HfPdAl in F-43m, #216, (110)-oriented surface, film 4.3 angstroms in thickness
functional: DFT-LDA
remark: doubtful: it includes the strain energy of another functional's geometry
surface energy σ: 1.83 J/m^2

dhcp cobalt metal, (0001)-oriented surface, film 6.0 angstroms in thickness
functional: DFT-LDA
remark: doubtful: it includes the strain energy of another functional's geometry
surface energy σ: 2.77 J/m^2
observed: Co (Fm-3m): mean surface energy 2.282 J/m² (high temperature, near melting point)